r2SCAN molecular dynamics predicts that the recoil ejection of H from the surface of pristine Si(100) in the p(2×2) buckled-dimer reconstruction after an uptake of 13.5 H atoms nm⁻² (momentum imparted along the outward normal to the topmost atom, H, held to the surface by 1 H-Si bond, 1.18 nm² surface cell at 0 K) (remark: this method missed its lab check on differences between elements' cohesive energies) has a recoil energy threshold of 4.18 eV and an E_th(recoil)/E_removal(frozen atoms) of 1.09.

r²SCAN gives vacancy-trapped bromine in Ta in #229 (bromine with 11 Ta in its first coordination shell) a shortest bromine-tantalum distance of 2.65 Å and a d(Br–V_Ta) with the vacancy at the nearest ideal Ta site of 0.39 Å.

r2SCAN+rVV10 gives an N atom (in a molecule with no bond to the surface; bonded to H, C and N) of intact adsorbed benzotriazole on Ru(0001), with a full layer of H in fcc hollows (coverage 0.99 per nm²) a length of the N–H bond of 1.01 Å, a length of the N–C bond of 1.36 Å, a N-N bond distance of 1.36 Å and a vertical distance above the highest heavy atom of the adsorbate-free surface of 3.7 Å.

r2SCAN+rVV10 predicts that the reaction O-H* + BBr3 → O-BBr2* + HBr (first ligand exchange) on hydroxylated monoclinic HfO2(-111), with 2.3 terminal OH and 2.3 bridging OH per nm² (1.31 nm² cell) (remark: the saddle covers only a later part of the step; charges from the smooth valence density) has a Bader charge on the reacting B atom in the transition state of 1.92 e and a Bader charge on the reacting Br atom in the transition state of -0.66 e.

HISS predicts that Si on C's site next to interstitial O in 4H-SiC in P63mc (on the quasi-cubic site of C, net spin 1 μB at charge +1 and 0 μB at charge 0) (remark: one charge is never the lowest (negative U)) has a mass-weighted displacement ΔQ between charge states +1 and 0 of 2.09 amu^½ Å and a max. atomic displacement, +1/0 of 0.22 Å.

r2SCAN + T-matrix and Boltzmann transport gives the W_In defect in Ga1 In1 O4 Zn1 in #160 (ordered model, q = +3, n_def = 1×10²⁰ cm⁻³, without phonon-carrier scattering) (remark: this method missed its lab check on dopants that give free carriers; the defect's scattering is probably a little low; the change in the bonds probably reaches beyond the atoms calculated; the real, disordered material conducts heat much less well) a lattice contribution to the thermal conductivity in the c direction at room temperature of 12.2 W/mK.

r2SCAN-D4//ωB97X-D3(BJ) predicts that the gas-phase protolysis of the titanium complex Ti(N(CH3)2)4 by H2O2 to give Ti(N(CH3)2)3(OOH) + HN(CH3)2 (remark: the same calculation in ωB97M-V missed its lab check on activation energies; part of the path wasn't followed, so the barrier may be higher) has an enthalpy of the singlet transition state relative to the separated reactants at 298 K of -37.1 kJ mol⁻¹.

r2SCAN on HSE06 geometries gives the Ir_i defect in β-Si3N4 in #176 (0 charge state, S = 1/2, symmetry close to C1) a N↑ − N↓ summed over all Ir atoms of 0.78 electrons, a N↑ − N↓ summed over all N atoms of 0.22 electrons and a N↑ − N↓ summed over all Si atoms of 0.00 electrons.

HSE06 on r2SCAN geometries predicts that a Ga atom (bonded to 4 O; to 5 O without the defect; 3.08 Å from the defect) at an O vacancy holding one H (charge -1; as H on metal; the missing O was bonded to 1 Ga and 3 Zn; nearest metals Ga at 1.6 Å, Zn at 1.8 Å, Zn at 2.1 Å, Zn at 2.7 Å and Ga at 3.2 Å) in a-Ga-Zn-O (cation ratio Ga:Zn = 1:5) (remark: such values missed their lab check; a learned potential made the glass; metals trap two of the electrons, and in HSE06 such forms are almost never as stable as charge +1) has a C_Q(⁷¹Ga) of -17.7 MHz.

LDA on r2SCAN+rVV10 geometries predicts that a short-circuited Mo(110)/Hf0.5Zr0.5O2(001)/Mo(110) capacitor with a polar Pca2_1 film (8 cation planes thick, ordered alloy, bcc Mo strained to fit the film, abrupt single-domain model, polarization counted from cubic fluorite, with Zr in place of all the outermost cations at its top interface, polarized away from the top interface) (remark: the same calculation in HSE06 missed its lab check) has a φ_Bn at the interface where P points from the electrode into the film of 1.50 eV, an electron Schottky barrier height with polarization pointing toward the interface of 1.21 eV, an E_F − E_V at the interface that the polarisation points away from of 2.49 eV and a Φ_p (P pointing toward the interface) of 2.77 eV.

LAK on r2SCAN geometries gives an O atom (bonded to 2 Ga and 1 Zn; 2.80 Å from the defect) at an O vacancy holding one H (charge +1; as H on metal; the missing O was bonded to 2 Ga and 2 Zn; nearest metals Ga at 1.8 Å, Ga at 1.9 Å, Zn at 2.5 Å, Zn at 2.7 Å and Zn at 3.3 Å) in amorphous In-Ga-Zn oxide (In:Ga:Zn = 1:1:4) (remark: such values missed their lab check; a learned potential made the glass; includes a lasting rearrangement of the glass) a ¹⁷O C_Q of 5.38 MHz.

r²SCAN gives a free-standing [110] nanowire (d = 0.48 nm) of N1 W2 in #141 (modeled as a periodic W6N3 cell of 9 atoms) (remark: partly reconstructed from the ideal cut; magnetic here, unlike the bulk, perhaps spuriously) a mean change in bond length after relaxation, relative to the as-cut structure of -0.2 % and a maximum wire width measured from nucleus to nucleus of 3.4 Å.